First-principles data

TiNiO3 (space group R3c); HSE12s (remark: not the ground state); computed bandgap energy: 4.29 eV
BaSrY2O5 (space group No. 2); HSE06 hybrid DFT; computed bandgap energy: 4.59 eV